At the r2SCAN level, RbMoTeO6 (P312) shows a computed band gap of 0.0 eV.

At the LDA level, LaTeSe2O (P4/nmm) (under biaxial strain of +2.25% in the (001) plane) shows a computed band gap of 0.0 eV.